Computed values

At the GFN1-xTB (tight binding) level, triclinic Al₃InP₂As₂ (P1) shows an atomic volume of 22.5 Å^3/atom.
According to r2SCAN, triclinic Ba₂Sr₂Hf₃ZrO₁₂ (P1̄) has a formation energy from the elements of -3.71 eV atom⁻¹.